Within r²SCAN, YbPtP in P-6m2 is found to have an energy of formation of -1.36 eV per atom. Within HSE06, Sr3GeO in #62 is found to have a complexity factor of the holes in HSE06 of 1.4, a hole mass in HSE06, in the lightest direction of 0.27 mₑ, a hole mass in HSE06, in the heaviest direction of 0.34 mₑ, a least vertical distance from the holes' band to the next, near its edge, in HSE06 of 0.02 eV, an assured complexity factor of the holes in HSE06 of 1.4 and an assured density-of-states mass of the holes in HSE06 of 0.38 mₑ.